Simulation summary

Li2UMo2O10 in No. 2, F atom occupying an O lattice site (site 4 of 5), F doping level: 10%; PBEsol+U; net spin magnetic moment per cell: 1 μB; largest local spin magnetic moment μ_spin: 0.707 μB
Ca2Ga2O5 in No. 46, Mn atom occupying a Ca lattice site, 1 in every 8 substituted; r2SCAN; net spin magnetic moment per cell: 5 μB; largest local spin magnetic moment μ_spin: 4.358 μB
trigonal lithium niobate, Te atom occupying a Nb lattice site, Te doping level: 12.5%; AM05 (remark: doubtful); net spin magnetic moment per cell: 0.406 μB; largest local spin magnetic moment μ_spin: 0.075 μB
La3NiInSbS6 in No. 1, middle pair; r2SCAN+rVV10 (remark: not the ground state); net spin magnetic moment per cell: 4 μB; largest local spin magnetic moment μ_spin: 1.353 μB
RuNi8 in No. 139, neutral Ru on the Ni site (next to 11 Ni and 1 Ru), 27 atoms per supercell; LDA (remark: doubtful); net spin magnetic moment per cell: 12.56 μB
Ga4AlP5 in No. 160, neutral Ga vacancy defect (site 1 of 4), 40 atoms per supercell; LDA; net spin magnetic moment per cell: 0.915 μB; largest local spin magnetic moment μ_spin: 0.150 μB
Rb2OsF2Cl4 in No. 12, neutral F vacancy defect, 36 atoms per supercell; r2SCAN; net spin magnetic moment per cell: 7 μB; largest local spin magnetic moment μ_spin: 1.127 μB
monoclinic Cu2SiS3 in Cc, V substituting for Si, 1 in 6; PBEsol; net spin magnetic moment per cell: 1 μB; largest local spin magnetic moment μ_spin: 0.964 μB
cubic perovskite TlMnCl3 in Pm-3m, neutral Li interstitial, 30-atom cell; r2SCAN; net spin magnetic moment per cell: 1 μB; largest local spin magnetic moment μ_spin: 4.487 μB
Ag2MnI4 in P-42m, Cu substituting for Mn, 1 in 4; r2SCAN+D3(BJ) (remark: doubtful: the moment doesn't fit the electron count, so bands are partly filled on this k-mesh); net spin magnetic moment per cell: 15.49 μB; largest local spin magnetic moment μ_spin: 4.513 μB
Ca2RuH6 in No. 225, Li atom occupying a Ca lattice site, 1 in every 8 substituted; r2SCAN; net spin magnetic moment per cell: 1 μB; largest local spin magnetic moment μ_spin: 0.151 μB
MgZn3W4O16 in No. 3, neutral O vacancy defect (site 1 of 8), 24 atoms per supercell; HLE16; net spin magnetic moment per cell: 2 μB; largest local spin magnetic moment μ_spin: 1.546 μB